Calculated properties

According to PBEsol, wurtzite InN (at a pressure of 3 GPa) has a lattice parameter along the a axis of 3.507 angstrom, a cell length c of 5.661 angstrom, a ρ of 7.094 g/cm^3, a mean nearest-neighbour distance of 2.137 angstrom, a d_min(In–first shell) of 2.137 angstrom and a d_max from In to its first coordination shell of 2.146 angstrom. Measurements on InN (P63mc) at ambient pressure find a density of 6.89 g/cm³ (298 K, Archimedean displacement). Measurements on InN (wurtzite, P63mc) at ambient pressure find a = 3.545, c = 5.703 Å (298 K). According to PBEsol, tetragonal LaScInN3 (space group I4mm, no. 107) has an average volume per atom of 14.2 Å³/atom.